BNbO4 in I41/amd, (110) surface, 6.7 Å film by DFT-PBE → mean NN distance 1.581 Å, geometric slab thickness excluding atomic radii 6.210 Å, minimum nearest-neighbour distance 1.473 Å